First-principles data

HSE06-D3//r2SCAN+rVV10 predicts that AlCl3 adsorbed on bare zinc-blende ZnS(110) (molecular adsorption, coverage 0.82 nm⁻²) (remark: the same calculation in r2SCAN+rVV10 missed its lab check) has an E_ad referenced to 0.5 Al2Cl6 of -1.51 eV.
r2SCAN+rVV10 gives a single HF molecule on suspended graphene with a one-ring hexavacancy whose 6 edge carbons are substituted by nitrogen (remark: r2SCAN+rVV10 missed its lab check on the few such cases measured) an E_ads (physisorption, negative = bound) of -0.560 eV and an energy barrier E_b for crossing the membrane from the physisorption well of 0.38 eV.